initially bare GaAs(110), then modified (added Cl: 1.5 per nm²), recoil ejection of AsCl from the surface, kick along the outward normal to the group AsCl as a whole, which has 3 As-Ga bonds to the surface and whose As lies 1.99 Å below the highest atom, 1.35 nm² cell at 0 K by r2SCAN => mean d_As-Ga to the surface prior to the kick 2.49 Å, intragroup As-Cl bond length before the kick 2.21 Å, net Bader charge on the group before the kick -0.56 e, initial Bader charge of the As recoil atom -0.09 e, mean Bader charge ⟨q_Ga⟩ of its bonding partners before the recoil 0.76 e